At the HSE06+D3 level, monoclinic InSSe$_2$Y in Cm shows a cell volume per atom of 28 Å³/atom.